First-principles data

- Al3BSbAs3 in Amm2: mBJ hole mass (harmonic mean over directions) 0.279 m_e
- InGa2AlAsSb3 in Cm: TASK hole mass (harmonic mean over directions) 0.132 m_e
- LiTaOsGe in F-43m: WC hole mass (harmonic mean over directions) 0.485 m_e, shear modulus (Hill average) 88.31 GPa, Young's modulus (Hill average) 231.0 GPa, elastic constant C11 266.5 GPa, elastic constant C12 167.2 GPa
- Ca2SrSn2O7 in I4/mmm: r2SCAN+D3(BJ) hole mass (harmonic mean over directions) 1.221 m_e